Computed values

[mTASK] LaAlP2O6 (space group R-3m), pressure: 10 GPa: computed band gap = 4.27 eV
[r2SCAN] HfZrGa2 (space group C2), -4.5% isotropic strain within the (100) plane: atomic volume = 17.6 Å^3/atom